Calculated properties

| Formula | Space group | Case | Functional | Remark | Result |
|---|---|---|---|---|---|
| monoclinic hafnium dioxide | P2₁/c, no. 14 | Moᵢ defect, charge +3, spin 1/2, about C1 symmetry, nucleus: Hf with 7 O at 2.06 to 2.21 Å, 2.89 Å from the atom with the most spin | PBEsol on HSE06 geometries | - | net spin on the atom (in its Voronoi cell) 0.060 electrons |
| beta-trisilicon tetranitride | - | Tiᵢ defect, charge 0, spin 1, about Ci symmetry, nucleus: Si with 4 N at 1.72 to 1.76 Å, 2.8 Å from the atom with the most spin, mean of 2 alike | PBEsol on HSE06 geometries | this charge is never the stable one | net spin on the atom (in its Voronoi cell) 0.031 electrons |
| ZB indium monophosphide | - | V_In defect, charge -2, spin 1/2, about C3v symmetry, nucleus: In with 4 P at 2.53 to 2.60 Å, 6.37 Å from the atom with the most spin, mean of 3 alike | r²SCAN on HSE06 geometries | - | net spin on the atom (in its Voronoi cell) 0.006 electrons |
| diamond cubic Si | Fd-3m | interstitial Mn, charge +2, spin 5/2, about Td symmetry, nucleus: Si with 4 Si at 2.35 to 2.43 Å and 1 Mn at 2.48 Å, 2.48 Å from the atom with the most spin, mean of 4 alike | HSE06 | - | net spin on the atom (in its Voronoi cell) 0.056 electrons; net s spin on the atom (in its PAW sphere) -0.002 electrons; net p spin on the atom (in its PAW sphere) 0.014 electrons; net d spin on the atom (in its PAW sphere) 0.005 electrons |
| α-quartz silicon(IV) oxide | - | V_O–V_Si center, charge +1, spin 1/2, about C1 symmetry, nucleus: Si with 4 O at 1.58 to 1.89 Å, 2.84 Å from the atom with the most spin | PBEsol on HSE06 geometries | this charge is never the stable one | net spin on the atom (in its Voronoi cell) 0.000 electrons |
| 4H-carborundum | P6₃mc, no. 186 | As_Si–Nᵢ center, 4H polytype, charge +1, spin 1/2, on the quasi-cubic site of Si, about C1 symmetry, nucleus: Si with 1 N at 1.72 Å and 3 C at 1.84 to 1.91 Å, 2.52 Å from the atom with the most spin, mean of 2 alike | HSE06 | - | net spin on the atom (in its Voronoi cell) 0.024 electrons; net s spin on the atom (in its PAW sphere) 0.008 electrons; net p spin on the atom (in its PAW sphere) 0.011 electrons; net d spin on the atom (in its PAW sphere) 0.007 electrons |
| zinc-blende SiGe | F-43m | P on Ge's site next to a vacancy of Si, an ordered alloy, charge -2, spin 1/2, about Cs symmetry, nucleus: Si with 4 Ge at 2.40 to 2.41 Å, 6.22 Å from the atom with the most spin, mean of 2 alike | r²SCAN on HSE06 geometries | - | net spin on the atom (in its Voronoi cell) 0.009 electrons |
| indium gallium zinc oxide (InGaZnO₄) | P2/m, no. 10 | F_O–Fᵢ center, Ga and Zn ordered in rows, charge +1, spin 1/2, on the O site with 2 Ga and 2 Zn at a mean 1.99 Å, about C1 symmetry, nucleus: Ga with 5 O at 1.89 to 2.09 Å, 3.5 Å from the atom with the most spin | HSE06 | - | net spin on the atom (in its Voronoi cell) -0.002 electrons; net s spin on the atom (in its PAW sphere) -0.003 electrons; net p spin on the atom (in its PAW sphere) -0.003 electrons; net d spin on the atom (in its PAW sphere) 0.003 electrons |
| magnesium monoxide (MgO) | Fm3̄m, no. 225 | V_Mg defect, charge 0, spin 1, about D4h symmetry, nucleus: O with 5 Mg at 2.01 to 2.06 Å, 3.05 Å from the atom with the most spin, mean of 4 alike | r²SCAN on HSE06 geometries | HSE06, which gave the structure, may spread the hole too far | net spin on the atom (in its Voronoi cell) 0.084 electrons |
| zinc-blende GaAs | F-43m | interstitial As, charge 0, spin 1/2, about Cs symmetry, nucleus: Ga with 5 As at 2.44 to 2.72 Å, 2.72 Å from the atom with the most spin, mean of 2 alike | PBEsol on HSE06 geometries | - | net spin on the atom (in its Voronoi cell) 0.022 electrons |
| Si2N2O | Cmc21 | O on N's site next to a vacancy of Si, charge -2, spin 1/2, about C1 symmetry, nucleus: Si with 1 O at 1.63 Å and 3 N at 1.66 to 1.73 Å, 1.66 Å from the atom with the most spin | PBEsol on HSE06 geometries | - | net spin on the atom (in its Voronoi cell) 0.010 electrons |
| diamond-cubic germanium | - | V_Ge–Fᵢ center, at the measured lattice, charge -2, spin 1/2, about C1 symmetry, nucleus: F with 1 Ge at 1.80 Å, part of the defect, 2.6 Å from the atom with the most spin | r²SCAN on HSE06 geometries | probably depends on the cell's size; sensitive to the k-mesh | net spin on the atom (in its Voronoi cell) 0.023 electrons |